{"compound": "TaW₆", "space_group": "#139", "method": "HSE06", "remark": "doubtful: it includes the strain energy of another functional's geometry", "formation energy [eV per atom]": -0.1}